{"compound": "adsorbed AlH₂(Me-amd) on the mixed Al/Sc-terminated Al₃Sc(111) surface", "system": "Me-amd: N,N'-dimethylacetamidinate", "method": "rev-vdW-DF2", "remark": "some starts fell apart, so it may be short-lived", "nearest-neighbour distance from adsorbate Al to surface Al [Å]": 2.67, "d_min(Al–Sc), adsorbate Al to surface Sc [Å]": 2.92, "d_min(C–Sc), adsorbate C to surface Sc [Å]": 2.72, "d_min(H–Sc), adsorbate H to surface Sc [Å]": 2.02, "d_min(N–Al), adsorbate N to surface Al [Å]": 2.04, "d_min(N–Sc), adsorbate N to surface Sc [Å]": 2.42}